First-principles data

crystal & symmetry & system & functional & result \\
\hline
NiAs-type AlAs & P6$_{3}$/mmc, hexagonal & (11-20) slab, d$_{slab}$ = 5.6 Å & DFT (PBEsol) & electron work function 5.2 eV \\
FeB-type HfSi & - & (001) slab, d$_{slab}$ = 10.4 Å & PW91 & calculated E$_{gap}$ 0.0 eV \\